When CsRbPbSi (cesium rubidium lead silicide) [#88] is calculated with r2SCAN, the ΔH_f is -0.25 eV per atom.